Simulation summary

hexagonal MnNi$_{5}$ (P$\bar{6}$2m) by r²SCAN -> formation energy -0.08 eV per atom
Co2Ni3Pd3 (P2/m) by MACE-MPA-0 (machine-learned potential) -> formation energy 0.05 eV per atom
monoclinic ordered NiCoSi$_{0.75}$Ge$_{0.25}$ (Pm) by PBEsol -> formation energy -0.49 eV per atom
orthorhombic SrGeOSe$_{2}$ (P2$_{1}$2$_{1}$2$_{1}$) by PBEsol -> formation energy -1.46 eV per atom